Computed values

According to r2SCAN, Al2Se2Te [No. 109] has a volume of 28.9 Å^3/atom.